In2GaAlSb4 in P-4m2 / PET-OMat-S+D3(BJ) (machine-learned potential) / lowest optical phonon at the zone centre (negative if imaginary): 34.74 cm⁻¹ / mean lattice thermal conductivity at 300 K: 9.427 W/(m K) / lattice thermal conductivity across the c axis at 300 K: 9.867 W/(m K) / lattice thermal conductivity along the c axis at 300 K: 8.547 W/(m K) / mean lattice thermal conductivity at 300 K with a single isotope of each element: 9.491 W/(m K)
LuScIn4S8 in #12 / PET-OMAD-S (machine-learned potential) / lowest optical phonon at the zone centre (negative if imaginary): 35.38 cm⁻¹